1. AsKNiO4 [R-3, #148]: r2SCAN+U volume 14.7 Å^3/atom
2. CsPrS2 [P6_3/mmc, #194]: PBE volume 32.2 Å^3/atom
3. CdNi(CN)4 [I4/mmm]: r2SCAN volume 19.1 Å^3/atom
4. CdF4Fe [I4_1md, #109]: r2SCAN+U volume 13.7 Å^3/atom